DFT results

aluminum nitride, Ti–H complex (Ti_{Al}–Hᵢ), charge +1, spin 1/2, about Cs symmetry, nucleus: Al with 4 N at 1.89 to 1.90 Å, 3.2 Å from the atom with the most spin, mean of 2 alike by r²SCAN on HSE06 geometries (remark: this charge is never the stable one) => quadrupole coupling eQVzz/h of ²⁷Al 1.39 MHz, net spin on the atom (in its Voronoi cell) 0.004 electrons